When H at an interstitial site neighboring substitutional F on the O site in cubic Sc2O3 [Ia-3] (in its lowest form at each charge) is calculated with HSE06 (remark: not checked against measurements), the relaxation volume (charge 0) is 4.4 Å³, the slope of the formation energy with tensile biaxial strain in the (001) plane (charge 0, minimum over orientations) is -64 meV/%, the slope of the formation energy with tensile biaxial strain in the (001) plane (charge 0, maximum over orientations) is -48 meV/%, the slope of the formation energy with tensile strain under uniaxial stress along [110] (charge 0, minimum over orientations) is -38 meV/% and the slope of the formation energy with tensile strain under uniaxial stress along [110] (charge 0, maximum over orientations) is -5 meV/%.
When a C atom (in C2H5Ga; bonded to 3 H and C) of reacted GaEt3 (split into C2H5Ga (on Ru) and 2 × C2H5 (on Ru)) on bare Ru(0001) (coverage 0.99 per nm²) is calculated with r²SCAN on r²SCAN+rVV10 geometries (remark: other products may be lower), the Bader charge of C (ground state) is -0.01 e.
When the gas-phase reaction e + NbCl5(NH3) → NH3⁺ + NbCl5 + 2e is calculated with r²SCAN-D4//ωB97X-D3(BJ) (remark: not checked against measurements), the thermochemical threshold energy at 0 K is 10.98 eV.
We ran HSE06-D3(BJ)//r²SCAN+rVV10 on the reaction Ru(chd)(CO)3 → Ru(chd)(CO)2* + CO (Ru(chd)(CO)3 = tricarbonyl(1,3-cyclohexadiene)ruthenium) at a full inhibitor layer of bis(dimethylamino)dimethylsilane (bound by SiMe2(NMe2)2 + H* → SiC4H12N* + C2H7N; 2.1 per nm²), less one molecule per cell, on amorphous SiO2 with 4.1 OH per nm² (1.45 nm² cell) (remark: not checked against measurements; one patch of a glass that a learned potential made; the reference layer relaxed to a lower form; the slab has a lower form) and found that its transition-state energy (relative to the separated reactants) is 0.84 eV, its activation barrier (from the adsorbed state) is 1.60 eV, its shift of the transition-state energy by the inhibitor (inhibited less uninhibited surface, each at its best site) is 0.05 eV, its reaction energy (from the separated reactants to the adsorbed products) is 0.61 eV and its reaction energy (from the separated reactants to the separated products) is 0.89 eV.
When H at an interstitial site in alpha-quartz GeO2 [P3_121] (charge 0, spin 1/2, about C1 symmetry, nucleus: H with 1 O at 0.98 Å, part of the defect, 2.82 Å from the atom with the most spin) is calculated with PBEsol on HSE06 geometries (remark: this charge is never the stable one), the isotropic ¹H hyperfine coupling a is 19.0 MHz, the axial ¹H hyperfine coupling b (A∥ = a + 2b) is 4.38 MHz and the net spin on the atom (in its Voronoi cell) is 0.017 electrons.
When the aqueous cleavage of the Ge-O bond of Ge(OH)3-OSiH3 (a cluster model of SiGe's oxide) by H2O2 (keeping its O-O bond) (3 further explicit waters, etchant at 1 mol/L, associative path) is calculated with ωB97M-V/SMD//B3LYP-D4 (remark: this method missed its lab check), the Gibbs energy barrier at 25 °C (largest rise from the reactants or any minimum reached first) is 70.9 kJ/mol, the log10 of the Eyring rate per bond in s⁻¹ (25 °C, 1 mol/L of etchant) is 0.4 and the log10 of the second-order Eyring rate constant per bond in L mol⁻¹ s⁻¹ (25 °C, dilute limit) is 0.4.
We ran rev-vdW-DF2 on a ferromagnetic Ni(111) slab with one C-for-Ni substitution 2.0 Å below the surface (C relaxes off the site) and found that its height of C above the clean surface's top atoms is -0.91 Å, its displacement of C from the lattice site is 1.77 Å, its distance from C to the nearest Ni is 1.80 Å, its Bader charge of C is -0.59 e, its change in the slab's magnetic moment is -3.1 μB and its largest displacement of a host atom is 0.16 Å.
We ran r²SCAN-D4//ωB97X-D3(BJ) on the ionizing electron–InF3(CO) collision in the gas phase that yields the InF3 cation, a neutral CO fragment and 2 free electrons (remark: not checked against measurements) and found that its thermochemical threshold energy at 0 K is 13.08 eV.